Simulation summary

Crystal & Space group & System & Theory & Remark & Result \\
\hline
L12 PtNi3 & Pm-3m & on the lattice of PtCu3 & GGA-PBE & - & N(E) within ~0.2 eV of E$_F$ 1.669 states/eV per atom; average band velocity magnitude at E$_F$ 2.146 10⁵ m/s; spin polarisation of the electronic states near the Fermi level -75.49 %; maximum local spin moment 0.727 μB \\
PbSi4C3Ge2 & R3m & at 6 GPa & r2SCAN+rVV10 & - & N(E) within ~0.2 eV of E$_F$ 0.152 states/eV per atom \\
MnP-type PtGe & Pnma & +1.5% biaxial strain in the (001) plane & LDA & - & N(E) within ~0.2 eV of E$_F$ 0.245 states/eV per atom; ΔE vs. the undeformed cell 5.138 meV atom⁻¹; avg. in-plane stress (+ = tension) 3.469 GPa \\
rhombohedral Ni$_2$PBr & R3m & - & MS2 & - & N(E) within ~0.2 eV of E$_F$ 0.975 states/eV per atom; average band velocity magnitude at E$_F$ 2.743 10⁵ m/s; spin polarisation of the electronic states near the Fermi level -41.92 %; maximum local spin moment 1.093 μB \\
cubic TiMoNi$_4$ & F$\bar{4}$3m & - & GGA-PBE & - & N(E) within ~0.2 eV of E$_F$ 1.300 states/eV per atom; spin polarisation of the electronic states near the Fermi level -0.71 %; maximum local spin moment 0.897 μB \\
trigonal zirconium ditelluride & P$\bar{3}$m1 & - & LDA & - & N(E) within ~0.2 eV of E$_F$ 0.336 states/eV per atom; average band velocity magnitude at E$_F$ 5.544 10⁵ m/s \\
monoclinic Fe$_2$Pt$_2$PdNi & Cm & - & GGA-PBE & - & N(E) within ~0.2 eV of E$_F$ 0.876 states/eV per atom; spin polarisation of the electronic states near the Fermi level -52.36 %; maximum local spin moment 2.995 μB \\
Ta2Nb3N5 & Immm & - & r²SCAN & doubtful & N(E) within ~0.2 eV of E$_F$ 0.315 states/eV per atom \\
rhombohedral CoAg & R$\bar{3}$m & - & LDA & - & N(E) within ~0.2 eV of E$_F$ 1.200 states/eV per atom; average band velocity magnitude at E$_F$ 3.112 10⁵ m/s; spin polarisation of the electronic states near the Fermi level -74.25 %; maximum local spin moment 1.641 μB \\
tetragonal BiCo$_6$InN$_2$ & P4/mmm & - & GGA-PBEsol & - & N(E) within ~0.2 eV of E$_F$ 0.768 states/eV per atom; spin polarisation of the electronic states near the Fermi level -57.28 %; maximum local spin moment 1.026 μB \\
HfNbCl6 & Fm-3m & - & LDA & - & N(E) within ~0.2 eV of E$_F$ 0.646 states/eV per atom \\
rhombohedral CSi$_3$ & R3m & -1.2% isotropic strain within the (0001) plane & GGA-PBE & - & N(E) within ~0.2 eV of E$_F$ 0.205 states/eV per atom; average band velocity magnitude at E$_F$ 7.214 10⁵ m/s; avg. in-plane stress (+ = tension) -0.875 GPa \\
body-centered cubic tantalum & - & - & WC & - & N(E) within ~0.2 eV of E$_F$ 1.361 states/eV per atom; average band velocity magnitude at E$_F$ 5.877 10⁵ m/s \\
trigonal PbSi$_3$Ge$_4$ & P3m1 & - & r2SCAN+rVV10 & - & N(E) within ~0.2 eV of E$_F$ 0.142 states/eV per atom \\
orthorhombic Mn$_3$AuZn$_2$ & Cmmm & - & r2SCAN+rVV10 & - & N(E) within ~0.2 eV of E$_F$ 0.434 states/eV per atom; spin polarisation of the electronic states near the Fermi level -24.64 %; maximum local spin moment 3.825 μB \\
La2CoTiO6 & Fm-3m & - & GGA-PBE & not the ground state; doubtful & N(E) within ~0.2 eV of E$_F$ 0.503 states/eV per atom; spin polarisation of the electronic states near the Fermi level -82.41 % \\